crystal  system  method  remark  result
aniline adsorbed on bare β-Si3N4(0001)  undissociated, 0.67 molecules/nm²  HSE06-D3//r2SCAN+rVV10  not checked against measurements; the surface is metastable, as it has a lower form  energy of adsorption, negative when adsorption is favorable -4.73 eV
H2 adsorbate on the Al/Ir-terminated IrAl(110) facet  -  RPBE//rev-vdW-DF2  the same calculation in rev-vdW-DF2 missed its lab check  Ead (negative = bound) 0.01 eV
RuCp2 adsorbed on a free monolayer of WS2  undissociated, 0.72 molecules/nm²  ωB97M-V//r2SCAN+rVV10  not checked against measurements  energy of adsorption, negative when adsorption is favorable -0.57 eV
N2O adsorbed on fluorinated monoclinic ZrO2(-111), with 18.0 F per nm²  coverage 0.75 per nm², intact  ωB97M-V//r2SCAN+rVV10  not checked against measurements; the surface is metastable, as it has a lower form  energy of adsorption, negative when adsorption is favorable -0.44 eV
WCl5 adsorbed on hydroxylated rutile SnO2(110), with 4.7 terminal OH and 4.7 bridging OH per nm²  coverage 0.78 per nm², intact  r2SCAN+rVV10  not checked against measurements; the gap nearly closes, so it's sensitive to the cell and method; depends on the slab's thickness; a bond of the surface opens  energy of adsorption, negative when adsorption is favorable -2.24 eV
HCOOH adsorbed on clean cubic TaN(100) (distorted)  undissociated, 0.65 molecules/nm²  r2SCAN+rVV10  this method missed its lab check; the thin slab distorts; the surface is metastable, as it has a lower form; at best metastable, as a reacted form is lower in r2SCAN+rVV10  energy of adsorption, negative when adsorption is favorable -1.87 eV
COF2 adsorbed on α-cristobalite SiO2(101) with 4.9 single silanols per nm²  coverage 0.61 per nm², intact  HSE06-D3//r2SCAN+rVV10  the same calculation in r2SCAN+rVV10 missed its lab check; at best metastable, as a reacted form is lower in r2SCAN+rVV10  energy of adsorption, negative when adsorption is favorable -0.42 eV
Ta(NMe2)5 adsorbed on bare Ir(111)  undissociated, 0.98 molecules/nm²  rev-vdW-DF2  the same calculation in r2SCAN+rVV10 missed its lab check; partly dissociated, with a bond stretched by over 18%  energy of adsorption, negative when adsorption is favorable -1.45 eV
AlMe2(OiPr) adsorbed on Si0.5Ge0.5(100)-(2×1), with one Cl on each dimer atom  coverage 0.82 per nm², intact  HSE06-D3//r2SCAN+rVV10  not checked against measurements; one random arrangement of the alloy; counts from the monomer, though the vapour can be largely dimers; at best metastable, as a reacted form is lower in r2SCAN+rVV10  energy of adsorption, negative when adsorption is favorable -0.55 eV
HF adsorbed on Si(111), with one F on each top Si atom  coverage 0.87 per nm², intact  CCSD(T)-corrected RPA+rSE//r2SCAN+rVV10  not checked against measurements; an idealized termination  energy of adsorption, negative when adsorption is favorable -0.07 eV
Co(CO)3(NO) on the hydroxylated (001) facet of anatase-phase TiO2 carrying 4.7 terminal OH groups per nm²  undissociated, 0.78 molecules/nm²  r2SCAN+rVV10  not checked against measurements; the real surface's reconstruction is left out  energy of adsorption, negative when adsorption is favorable -0.59 eV
EtCpH adsorbed on Ni/Si-terminated NiSi(111)  EtCpH: 1-ethylcyclopentadiene  optB88-vdW//rev-vdW-DF2  the same calculation in rev-vdW-DF2 missed its lab check  Ead (negative = bound) -2.02 eV; ΔE_form (ref. CH4(g) and H2(g)) 5.06 eV
O3 adsorption on fluorinated monoclinic HfO2(001), bridging F coverage 7.6 nm⁻²  undissociated, 0.95 molecules/nm²  HSE06-D3//r2SCAN+rVV10  not checked against measurements; one of several forms of this termination; the surface is metastable, as it has a lower form  energy of adsorption, negative when adsorption is favorable -0.46 eV
iPrOH adsorbed on bare Cu(111)  undissociated, 1.14 molecules/nm²  rev-vdW-DF2  the same calculation in r2SCAN+rVV10 missed its lab check  energy of adsorption, negative when adsorption is favorable -0.54 eV
TaCl5 adsorbed on bare MgO(100)  coverage 0.71 per nm², intact  HSE06-D3//r2SCAN+rVV10  not checked against measurements; a bond of the surface opens  energy of adsorption, negative when adsorption is favorable -3.33 eV
GaMe3 adsorbed on bare Ge(100), with buckled dimers (p(2×2))  undissociated, 0.78 molecules/nm²  ωB97M-V//r2SCAN+rVV10  the same calculation in r2SCAN+rVV10 missed its lab check; distant slab atoms move, so it may depend on the cell's size; at best metastable, as a reacted form is lower in r2SCAN+rVV10  energy of adsorption, negative when adsorption is favorable -0.49 eV
RuF4 adsorbed on Al-terminated RuAl(100) precovered with 11.2 F per nm²  1.07 nm² cell  RPBE//rev-vdW-DF2  the same calculation in rev-vdW-DF2 missed its lab check on clean surfaces; the surface itself rearranges; the layer rearranges into a higher form than its reference, and a lower one may exist  Ead (negative = bound) -2.60 eV; weakening of adsorption relative to the clean surface (positive if weaker) 4.54 eV
InMe3 adsorbed on GaN(0001), with NH2 on three in four of the top Ga atoms and NH3 on the rest  undissociated, 0.95 molecules/nm²  rev-vdW-DF2//r2SCAN+rVV10  not checked against measurements; the slab has an unscreened polarization field  energy of adsorption, negative when adsorption is favorable -0.67 eV
RuCp2 adsorbed on bare wurtzite ZnO(10-10)  undissociated, 0.75 molecules/nm²  ωB97M-V//r2SCAN+rVV10  not checked against measurements  energy of adsorption, negative when adsorption is favorable -1.09 eV
bromine atom adsorbed on the clean (110) facet of NiAl  surface concentration 1.08E14 cm-2  RPBE  the same calculation in r2SCAN+rVV10 missed its lab check  energy of adsorption, negative when adsorption is favorable -2.49 eV; adsorption energy E_ads, with ½ E(Br2) as the adsorbate reference -1.37 eV
MoO2Cl2 adsorbed on hydroxylated bixbyite In2O3(111), with 3.4 bridging OH per nm²  coverage 0.56 per nm², intact  RPBE-D3//r2SCAN+rVV10  not checked against measurements; a bond of the surface opens  energy of adsorption, negative when adsorption is favorable -1.93 eV
ClF3 adsorbed on amorphous Al2O3 with 7.2 F per nm²  undissociated, 0.90 molecules/nm²  RPBE-D3//r2SCAN+rVV10  not checked against measurements; partly dissociated, with a bond stretched by over 18%; one small patch, and a learned potential made the glass; the surface is metastable, as it has a lower form; a bond of the surface opens  energy of adsorption, negative when adsorption is favorable -1.19 eV
Mo(PhEt)2 adsorbed on Mo(110) precovered with 1.1 PhEt per nm²  1.75 nm² cell, PhEt: ethylbenzene  r2SCAN+rVV10//rev-vdW-DF2  the same calculation in rev-vdW-DF2 missed its lab check on clean surfaces  Ead (negative = bound) -2.04 eV; weakening of adsorption relative to the clean surface (positive if weaker) 0.48 eV
Si3H8 on Si-precovered (8.8 nm⁻²), Si-terminated C54-TiSi2(111)  A = 1.36 nm²  rev-vdW-DF2  this method missed its lab check on clean surfaces  Ead (negative = bound) -0.51 eV